Computed values

Crystal; Space group; Theory; Result
orthorhombic Na6YBi3 intermetallic; Immm; r2SCAN+rVV10; "volumetric mass density 5.02 g/cm³; ΔE vs. competing phases 95 meV/atom; cohesive energy 2.41 eV/atom"
trigonal In4PSi; P-3m1; r²SCAN; "volumetric mass density 5.75 g/cm³; ΔE vs. competing phases 103 meV/atom; cohesive energy 2.96 eV/atom; N(E_F) 0.33 per eV per atom"